Computed values

| Crystal | System | Functional | Remark | Initial-state Ga 1s core-level binding energy shift relative to the Ga average in the defect-free film [eV] | Initial-state Ga 1s core-level shift (CLS) from the same atom's binding energy in the pristine structure [eV] |
|---|---|---|---|---|---|
| non-crystalline In–Ga–Zn oxide with [In]:[Ga]:[Zn] = 1:4:1 | Ga atom (bonded to 4 O; 3.50 Å from the defect) at an O vacancy (charge +2; the missing O was bonded to 1 Ga and 2 Zn; nearest metals Ga at 2.2 Å, Zn at 2.4 Å, Zn at 2.6 Å, Ga at 3.2 Å and Ga at 3.5 Å) | r²SCAN | not checked against measurements; a learned potential made the glass; includes a lasting rearrangement of the glass; without the cell's charged background, about 0.2 eV higher per unit of positive charge; with the core hole its sign may differ | 0.56 | 0.61 |